First-principles data

Task: estimate the MACE-MPA-0 (machine-learned potential) result for InGaAl₂O₆ (space group Cm).
Answer: bulk modulus 137 GPa

Q: What does PET-OMat-S (machine-learned potential) give for AuPd₃Sn₄ (space group C2/m)?
A: The bulk modulus is 88 GPa.

Q: What does PET-OMat-S (machine-learned potential) give for Cu₂Co₂PAs (space group P4mm)?
A: The bulk modulus is 156 GPa.

Q: What does MACE-MPA-0 (machine-learned potential) give for CoPtGeSi (space group Pmn21)?
A: The bulk modulus is 163 GPa.